Computed values

formula & symmetry & system & method & result \\
\hline
La3Ni4Si4 & Immm & (114) surface & PET-MAD & adsorption energy of whole H2 by a learned potential, which relaxed the structures -0.39 eV \\
La4Os6O19 & I23 & - & a learned potential, on slabs that it relaxed and DFT didn't & mean surface energy of the equilibrium shape, from slabs that a learned potential relaxed and DFT didn't 1.617 J/m²; share of the equilibrium shape on its main form of face, from slabs that a learned potential relaxed and DFT didn't 66 %; flatness of the equilibrium shape, from slabs that a learned potential relaxed and DFT didn't 1; elongation of the equilibrium shape, from slabs that a learned potential relaxed and DFT didn't 1; sphericity of the equilibrium shape, from slabs that a learned potential relaxed and DFT didn't 0.96 \\